We ran r²SCAN+SOC on a neutral Ga-on-Pd antisite in Y2Pt3PdGa2 (P3m1) (32-atom cell, from the pure elements) (remark: doubtful: it includes the strain energy of another functional's geometry) and found that its formation energy is 0.43 eV. When neutral F at an interstitial site in h-MnLiBO₃ (36-atom cell, from the pure elements) is calculated with r²SCAN (remark: not the ground state; doubtful: the cell isn't fully relaxed), the formation energy is -2.12 eV. We ran SOGGA on neutral antisite Sn on the Sb sublattice in SnAg₂SbTe₄ (P2/m) (32-atom cell, from the pure elements) (remark: doubtful: it includes the strain energy of another functional's geometry) and found that its formation energy is -0.37 eV. We ran GGA-PBEsol on the neutral Ca vacancy (site 1 of 2) in Ca₂KO₆I (R3) (40-atom cell, from the pure elements) and found that its formation energy is 9.23 eV. We ran SevenNet-l3i5+D3(BJ) (machine-learned potential) on a neutral As vacancy in La2CdZnAs2O2 (P-4m2) (32-atom cell, from the pure elements) and found that its formation energy is 1.01 eV. When the neutral S vacancy (site 2 of 5) in a sheet of Mo₂WS₅Te (27-atom cell, from the pure elements) is calculated with HSE, the formation energy is 3.19 eV. When a neutral Cr vacancy in LaZr2CrN4 (P21/m) (32-atom cell, from the pure elements) is calculated with MACE-MPA-0 (machine-learned potential), the formation energy is 0.31 eV. When the neutral Li vacancy in Ti₂ScLiO₆ (Pmc2₁) (40-atom cell, from the pure elements) is calculated with r²SCAN, the formation energy is 5.26 eV. When the neutral Pd vacancy in hexagonal PdTe (32-atom cell, Te-rich) is calculated with SevenNet-l3i5 (machine-learned potential), the formation energy is -0.47 eV. When neutral antisite Mg on the Fe sublattice in Ga₃FeMg₂ (P6₃/mmc) (36-atom cell, from the pure elements) is calculated with HSE (remark: doubtful: it includes the strain energy of another functional's geometry), the formation energy is 0.52 eV. When neutral antisite Al on the P sublattice (site 2 of 4) in AlGa₂NP₂ (Cm) (36-atom cell, from the pure elements) is calculated with PET-OMAD-S (machine-learned potential), the formation energy is 1.90 eV. We ran r²SCAN on the neutral Sr vacancy in Ti₃TaSr₄O₁₂ (Im3̄m) (40-atom cell, from the pure elements) and found that its formation energy is 3.89 eV. When a neutral native Sb interstitial in GaIn₃Sb₄ (C2) (24-atom cell, from the pure elements) is calculated with r²SCAN (remark: doubtful: a label or description may not fit the structure that was computed), the formation energy is 1.04 eV. We ran LDA on the neutral As vacancy (7-fold site) in Ni₃PdTiZrHfAs₄ (P1) (33-atom cell, from the pure elements) (remark: doubtful: it includes the strain energy of another functional's geometry) and found that its formation energy is 4.37 eV. We ran GGA-PBEsol on neutral antisite Ag on the Au sublattice (site 2 of 2) in ZnAgAu₂Sc₂Mg₂ (P4̄m2) (32-atom cell, from the pure elements) and found that its formation energy is 1.00 eV. We ran rVV10 on the neutral Se vacancy (site 2 of 3) in Ga₈Se₃S₅ (P3m1) (48-atom cell, from the pure elements) and found that its formation energy is 2.28 eV.